First-principles data

* NbAs (I41md, tetragonal), unsupported (112) film with a thickness of 0.68 nm, made, non-symmetric slab, 6 layers of atoms, niobium-terminated upper face decorated with ordered hydrogen adatoms at an areal density of 3.2 nm⁻²: r2SCAN meta-GGA (remark: not checked against measurements; magnetic here, unlike the bulk, perhaps spuriously) surface binding energy per adsorbed H atom with respect to ½ H2 (negative if favourable, not ZPE-corrected) -0.86 eV